First-principles data

- V_O–H pair near the SiO2/GaN heterointerface on the polar faces, 1.4 Å into amorphous SiO2 from interface 2 (N face, (000-1), of GaN): TASK (remark: one site in one model; one charge is only metastable; the passivant doesn't stay bonded at the defect; its depth differs with its charge; the same calculation in HSE06 missed its lab check) transition level above valence band of GaN (+1/-1) 3.13 eV